At the derived from HSE06, and from the study of doping limits (r2SCAN, against HSE06's band edges) level, Mg2HgSe3 (space group Cc, #9) shows a width of the Fermi-level window between the doping limits of 1.96 eV.
According to derived from HSE06, and from the study of doping limits (r2SCAN+rVV10, against HSE06's band edges), InAsSe (space group Pnma, #62) has a width of the Fermi-level window between the doping limits of 1.39 eV.
At the derived from HSE06, and from the study of doping limits (r2SCAN, against HSE06's band edges) level, monoclinic LaVO4 shows a width of the Fermi-level window between the doping limits of 3.08 eV.
According to derived from HSE06, and from the study of doping limits (r2SCAN, against HSE06's band edges), Lu2MoO6 (space group C2/c, #15) has a width of the Fermi-level window between the doping limits of 1.85 eV.
At the derived from HSE06, and from the study of doping limits (r2SCAN, against HSE06's band edges) level, LiCaSb (space group Pnma, #62) shows a width of the Fermi-level window between the doping limits of 2.64 eV.
At the derived from HSE06, and from the study of doping limits (r2SCAN+rVV10, against HSE06's band edges) level, Al4(P2S6)3 (space group C2, #5) shows a width of the Fermi-level window between the doping limits of 1.64 eV.
At the derived from HSE06, and from the study of doping limits (r2SCAN, against HSE06's band edges) level, AgBO2 (space group Cc, #9) shows a width of the Fermi-level window between the doping limits of 1.84 eV.
At the derived from HSE06, and from the study of doping limits (r2SCAN, against HSE06's band edges) level, K2P3 (space group Fddd, #70) shows a width of the Fermi-level window between the doping limits of 2.27 eV.
At the derived from HSE06, and from the study of doping limits (r2SCAN, against HSE06's band edges) level, Rb3BAs2 (space group C2/c, #15) shows a width of the Fermi-level window between the doping limits of 2.40 eV.
According to derived from HSE06, and from the study of doping limits (r2SCAN+rVV10, against HSE06's band edges), CuAlP2S6 (space group R3, #146) has a width of the Fermi-level window between the doping limits of 0.24 eV.
According to derived from HSE06, and from the study of doping limits (r2SCAN, against HSE06's band edges), Ba2TiSnO6 (space group Fm-3m, #225) has a width of the Fermi-level window between the doping limits of 2.75 eV.
At the derived from HSE06, and from the study of doping limits (r2SCAN, against HSE06's band edges) level, Al2SiTe (space group I-42d, #122) shows a width of the Fermi-level window between the doping limits of 1.05 eV.
At the derived from HSE06, and from the study of doping limits (r2SCAN, against HSE06's band edges) level, CaAsP2 (space group P-1) shows a width of the Fermi-level window between the doping limits of 2.07 eV.
According to derived from HSE06, and from the study of doping limits (r2SCAN+rVV10, against HSE06's band edges), CdZn4Te5 (space group I-4) has a width of the Fermi-level window between the doping limits of 2.32 eV.
According to derived from HSE06, and from the study of doping limits (r2SCAN+rVV10, against HSE06's band edges), chalcopyrite CuBSe2 has a width of the Fermi-level window between the doping limits of 1.58 eV.
At the derived from HSE06, and from the study of doping limits (r2SCAN, against HSE06's band edges) level, CdInPSe (space group R3m, #160) shows a width of the Fermi-level window between the doping limits of 1.33 eV.